At the r²SCAN level, the Al₄N₃P(11-20) surface in P3m1, trigonal (slab thickness = 4.9 Å) shows a surface energy of 1.4 J/m².
At the PET-MAD-S 1.6 (machine-learned potential) level, the Ti₂NbPd₈(001) surface in C2/m, monoclinic (slab thickness = 18.0 Å) shows a surface energy of 1.9 J/m².
At the GGA-PBEsol level, the Ir₇Rh₃(110) surface in C2/m, monoclinic (slab thickness = 11.0 Å) shows a surface energy of 3.3 J/m².
According to N12, the Ca₂Hf₃O₈(110) surface in C2/m, monoclinic (slab thickness = 16.4 Å) (remark: doubtful: it includes the strain energy of another functional's geometry) has a surface energy of 1.1 J/m².
At the HSE level, the (010) surface of CdHgZn2Te4 in Cm (11.1 Å film) shows a surface energy of 0.2 J/m².
According to GGA-PBEsol, the (100) surface of Mg3La2Co2 in C2/m (14.9 Å film) has a surface energy of 0.7 J/m².
At the GGA-PBEsol level, the NbCr(110) surface in Pm-3m, cubic (slab thickness = 8.7 Å) shows a surface energy of 2.8 J/m².
According to r²SCAN, the LaPtPdIn(11-20) surface in R3m, rhombohedral (slab thickness = 6.9 Å) has a surface energy of 1.1 J/m².
At the GGA-PBEsol level, the LaAuO₃(100) surface in P2₁/m, monoclinic (slab thickness = 7.6 Å) shows a surface energy of 0.6 J/m².
According to HSE, the Pt₂AgTe₃(0001) surface in P-3m1, trigonal (slab thickness = 5.2 Å) (remark: doubtful: it includes the strain energy of another functional's geometry) has a surface energy of 0.1 J/m².
According to GGA-PBEsol, the YAgS₂(110) surface in C2/m, monoclinic (slab thickness = 11.5 Å) has a surface energy of 0.7 J/m².
At the r²SCAN level, the Rb₂NiCl₅(100) surface in I4mm, tetragonal (slab thickness = 17.6 Å) shows a surface energy of 0.2 J/m².
According to MACE-MPA-0 (machine-learned potential), the GdSeO₃Cl(010) surface in Pnma, orthorhombic (slab thickness = 10.5 Å) has a surface energy of 0.4 J/m².
At the PET-OMAD-S (machine-learned potential) level, the V₂AuS₄(110) surface in Imm2, orthorhombic (slab thickness = 9.2 Å) shows a surface energy of 1.1 J/m².
At the HSE level, the (110) surface of Ba2MgBi2 in Cmc21 (4.8 Å film) shows a surface energy of 0.5 J/m².
At the HISS level, the (100) surface of ZrGaSe in P4/nmm (7.3 Å film) (remark: doubtful: it includes the strain energy of another functional's geometry) shows a surface energy of 1.4 J/m².